MnV2O2F8 (space group C2/m), at 1 GPa
functional: mBEEF
net magnetic moment: 0.38 μB per atom

orthorhombic NpPt (space group Cmcm), (001)-plane biaxial strain: +2%
functional: optB88-vdW
net magnetic moment: 1.94 μB per atom

tetragonal As2CaMn (space group I4/mmm), at a pressure of 1.5 GPa
functional: hybrid DFT (HSE06)
net magnetic moment: 0.00 μB per atom

tetragonal Fe2MnNi2Pt (space group P4mm)
functional: PBEsol+SOC
remark: doubtful
net magnetic moment: 0.00 μB per atom

tetragonal AsKMn (space group P4/nmm), fixed BaMnAs cell
functional: DFT-LDA
net magnetic moment: 0.63 μB per atom

cubic AlFe7 (space group Fm-3m), fixed Ni7Al cell
functional: revTPSS
net magnetic moment: 1.89 μB per atom

orthorhombic Au3Li3Mn2 (space group Pmmm)
functional: DFT (r2SCAN)
remark: not the ground state
net magnetic moment: 1.07 μB per atom

tetragonal Fe2Si2U (space group I4/mmm)
functional: DFT (PBEsol)
net magnetic moment: 0.06 μB per atom

orthorhombic Fe3Ni (space group Immm), at a pressure of 2 GPa
functional: optB88-vdW
net magnetic moment: 2.01 μB per atom

tetragonal GdPd2Si2 (space group I4/mmm), -4.5% strain applied along the [001] axis
functional: DFT (PBEsol)
net magnetic moment: 1.41 μB per atom

tetragonal AsGeNiZr (space group P4/nmm), at a pressure of 8 GPa
functional: DFT (PBEsol)
net magnetic moment: 0.05 μB per atom

Fe6CoAl (space group P4/mmm)
functional: mBEEF
net magnetic moment: 2.09 μB per atom

orthorhombic MoS8TaVZr (space group Pmm2)
functional: HSE12s
net magnetic moment: 0.10 μB per atom

orthorhombic AgAu3Cr2Pt2 (space group Fmmm)
functional: r2SCAN+rVV10
net magnetic moment: 1.04 μB per atom

hexagonal CeMgZn (space group P63/mmc)
functional: hybrid DFT (HSE06)
net magnetic moment: 0.51 μB per atom

cubic Hg3MnSe4 (space group P-43m), (111)-plane biaxial strain: +0.5%
functional: AM05+SOC
net magnetic moment: 0.62 μB per atom

tetragonal CoPt2Sc3 (space group P4/mmm), at a pressure of 8 GPa
functional: r2SCAN-L
remark: doubtful
net magnetic moment: 0.14 μB per atom

tetragonal As2Ba3Cr2O5Sc2 (space group I4/mmm), (100)-plane biaxial strain: -1%
functional: DFT (PBEsol)
net magnetic moment: 0.00 μB per atom

tetragonal Co3Cu3Fe2 (space group P-4m2), -2% strain applied along the [110] axis
functional: DFT (PBEsol)
net magnetic moment: 1.25 μB per atom

trigonal CaFeO6Te (space group P312), collinear up-up-down state
functional: hybrid DFT (HSE06)
net magnetic moment: 0.07 μB per atom

trigonal Co2IrZr3 (space group P-3m1)
functional: r2SCAN-L
net magnetic moment: 0.45 μB per atom

PtCo4In (space group P-6m2)
functional: OFR2
net magnetic moment: 1.07 μB per atom

monoclinic CoCu3Mg2O6 (space group Pm), collinear up-up-down state
functional: DFT (r2SCAN)
net magnetic moment: 0.11 μB per atom

trigonal Fe4MoTa (space group P-3m1), (0001)-plane biaxial strain: +2.4%
functional: TM
net magnetic moment: 0.84 μB per atom